dissociation of adsorbed CH3OH to adsorbed CH3O and H on Ru(10-15) with 1.8 preadsorbed acetylacetonate ligands per nm², 1.69 nm² cell, acac: acetylacetonate by RPBE//rev-vdW-DF2 (remark: the barrier may be too high, as the path starts above the reactants' lowest state; the clean surface's cell may differ in width) → transition-state energy relative to that on the clean surface, both referenced to the gas phase 0.22 eV
reaction Ir(MeCp)(cod)* → Ir(cyclo[C(CH2)CHCHCHCH])(cod)* + H* on Ir(111) precovered with 5.6 NH per nm², 1.61 nm² cell, cod: 1,5-cyclooctadiene by r2SCAN+rVV10//rev-vdW-DF2 (remark: the same calculation in rev-vdW-DF2 missed its lab check on clean surfaces' barriers; the layer has a lower arrangement that the search missed; the barrier may be too high, as the path starts above the reactants' lowest state; the search may have missed a lower arrangement of the layer; it binds differently on the clean surface) → transition-state energy relative to that on the clean surface, both referenced to the gas phase 0.85 eV